{"formula": "vapor-phase ligand metathesis of MoF6 with GeH4 giving MoHF5 and GeH3F", "xc": "ωB97X-D3(BJ)", "d(Mo–H) of the new bond in the first product [Å]": 1.65, "Mayer bond order of the new Mo-H bond in the first product": 0.92, "Hirshfeld charge q(Mo) in the first product [e]": 1.06, "distance between the newly bonded Ge and F atoms in the second product [Å]": 1.75, "Mayer bond order (MBO) of the newly formed Ge–F bond in the second product": 0.92, "Hirshfeld atomic charge of Ge in the second reaction product [e]": 0.41}